DFT results

Within r²SCAN-D4//ωB97X-D3(BJ), gaseous SnMe2(OMe)2 (name: dimethoxodimethyltin) (remark: not checked against measurements) is found to have a vertical IE of 8.77 eV, an adiabatic IP of 8.47 eV, an AEA of 0.35 eV and a VDE (anion) of 1.86 eV. Within r²SCAN-D4//ωB97X-D3(BJ), gaseous MoEtCl3 (name: trichloro(ethyl)molybdenum) (remark: not checked against measurements) is found to have a vertical IE of 8.19 eV, an adiabatic ionization energy (rearranged cation) of 7.97 eV, an EA (vertical) of 1.33 eV, an AEA of 2.08 eV and a VDE (anion) of 2.70 eV.